Calculated properties

With r²SCAN+rVV10, we obtain for a single Ru adatom on Ru(0001) under 3% of biaxial compression (remark: not checked against measurements; functionals disagree on its spin) a minimum activation energy for surface diffusion by hopping of 0.315 eV.
Calculations on Heusler Cu2TiIn (Fm-3m) (r2SCAN structure) with LAK + Boltzmann transport with a constant relaxation time (remark: the same calculation in r2SCAN missed its lab check on Hall coefficients for a constant mean free path) yield a normal Hall coefficient at 295 K (low field, negative for n-type conduction) of -2.28 ×10⁻¹⁰ m³/C.
With CCSD(T)//PBE0-D3(BJ), we obtain for the gas-phase reaction Te(SiMe3)2 + HF → Te(SiMe3)F + SiHMe3 (remark: not checked against measurements) an enthalpy of reaction at 298 K of 134.9 kJ mol⁻¹.
Calculations on an In atom (bonded to 5 O; 2.69 Å from the defect) at interstitial H (charge +1; as a hydroxyl; nearest metals Zn at 2.2 Å, Ga at 2.4 Å, Zn at 2.6 Å, Zn at 2.7 Å and In at 2.7 Å) in a-InGaZnO4 (cooling rate 270 K/ps) with HSE06 on r²SCAN geometries (remark: such values missed their lab check, which had only other elements; a learned potential made the glass) yield a C_Q(¹¹⁵In) of 333 MHz.
Calculations on O-deficient site (V_O) with added H close to the a-SiO2/a-InGaZnO4 interface (depth in a-InGaZnO4 = 1.3 Å, relative to interface 1) with r²SCAN (remark: one site in one model; a lower structure may be missing; the passivant doesn't stay bonded at the defect; includes a wider rearrangement of the stack; not checked against measurements) yield a binding energy (positive if bound) relative to interstitial H 6.0 Å into the amorphous InGaZnO4, Fermi level at the VBM of amorphous InGaZnO4 of 0.06 eV, an Eb(H) referenced to H interstitial 6.0 Å inside a-InGaZnO4, bound > 0, EF = midgap of a-InGaZnO4 of 0.06 eV and a binding energy (positive if bound) relative to interstitial H 6.0 Å into the amorphous InGaZnO4, Fermi level at the CBM of amorphous InGaZnO4 of 0.06 eV.
With CCSD(T)//ωB97X-D3(BJ), we obtain for the reaction HCNH(g) → NH(g) + CH(g) (parent molecule: iminomethyl radical) (remark: not checked against measurements) a bond dissociation energy at 0 K of 6.89 eV.
Calculations on an oxygen monovacancy (VO) in tetragonal HfSiO4 (hafnium silicate) (No. 141) (charge -3, spin 1/2, about Cs symmetry, nucleus: Hf with 7 O at 2.09 to 2.38 Å and 1 Hf at 3.06 Å, 3.06 Å from the atom with the most spin) with HSE (remark: hardly checked against measurements for such a metal; the state is in doubt; the orbital term is left out, and may be large; the isotropic part lacks core polarization) yield a ¹⁷⁷Hf principal hyperfine coupling constant (smallest in magnitude) of -18.4 MHz, an intermediate-magnitude principal value of the ¹⁷⁷Hf hyperfine tensor of -20.3 MHz and a ¹⁷⁷Hf HFC principal value Aii (greatest in magnitude) of -25.5 MHz.
With transition-state theory on rev-vdW-DF2//r²SCAN+rVV10, we obtain for Mo(C6H6)2 adsorbed on methylated amorphous SiO2 with 2.8 Si-CH3/nm² and 1.4 OH/nm² (model of SiOCH) (1.45 nm² slab cell, gas phase at 10 Pa) (remark: not checked against measurements; a structure isn't fully relaxed; one patch of a glass that a learned potential made; the slab may have a lower form) a log10 θeq of the intact molecule at 250 °C, neglecting reactions of -7.3.